DFT results

According to r²SCAN+rVV10, 1L MoTe2 supported on In(101) has an unrelaxed W_sep of 0.433 J/m^2, a height of the monolayer above the substrate surface of 3.401 angstrom, a work function Φ of the contact of 3.923 eV and a VL shift on addition of the two-dimensional layer of 0.152 eV.